Computed values

Cd3HgZn2Te6 (Cm, no. 8) was studied in rev-vdW-DF2, where its harmonic average of the effective mass of holes over crystal directions equals 0.089 m_e.

Within GLLB-SC, ZnGeN2 (I-42d) is found to have a harmonic average of the effective mass of holes over crystal directions of 0.497 m_e.